DFT results

In2Cr3O12 (#230), (110) facet, non-spin-polarized by r2SCAN => γ_surf 0.66 J m-2
CuAl2PN4 (#82), (103) facet by r2SCAN => γ_surf 2.36 J m-2
KRh2O4 (#59), (010) facet by r2SCAN => γ_surf 0.45 J m-2
Ti2TaB6 (R-3m), (01-12) surface by r2SCAN => γ_surf 2.67 J m-2
NaTh2S3 (#164), (0001) facet, alternate slab termination by r2SCAN => γ_surf 0.69 J m-2
LiBa4Ta3N8 (#14), (10-2) facet by r2SCAN => γ_surf 0.99 J m-2
Zr24GeO47 (#1), (010) facet by r2SCAN (remark: may be polar) => γ_surf 1.42 J m-2
Ba7Nb2O12 (#155), (10-11) facet by r2SCAN => γ_surf 0.77 J m-2
K2Pt3Ge4 (#139), (001) facet by r2SCAN+rVV10 => γ_surf 0.26 J m-2
CaLaAlTiO6 (#7), (010) facet by r2SCAN => γ_surf 1.44 J m-2
nickel(II) sulfate (NiSO4) (#63), (112) facet by r2SCAN+U => γ_surf 0.65 J m-2
NiAs-type nickel(II) telluride (#194), (10-11) facet by r2SCAN => γ_surf 0.29 J m-2
YCdGaGe (#164), (01-12) facet by r2SCAN => γ_surf 0.80 J m-2
Ge2TeSe (#160), (01-15) facet by r2SCAN+rVV10 => γ_surf 0.38 J m-2
Pb2AlNbO6 (#225), (100) facet by r2SCAN => γ_surf 0.84 J m-2
zirconium monogermanide (ZrGe) (#63), (101) facet by r2SCAN+rVV10 => γ_surf 1.43 J m-2